Compound & Case & Theory & Remark & O–O bond distance [Å] & Highest harmonic vibrational frequency of the defect atoms (host fixed) [1/cm] & Average Bader charge of those O atoms [e] \\
\hline
O interstitial in amorphous Ga-Zn-O (Ga:Zn = 1:2) & charge 0, as a peroxide ion, with O bonded to Ga at 1.97 Å, Zn at 2.29 Å, and O bonded to Zn at 2.05 Å, Ga at 2.11 Å, Zn at 2.21 Å & DFT (r2SCAN) & a learned potential made the glass & 1.477 & 892 & -0.71 \\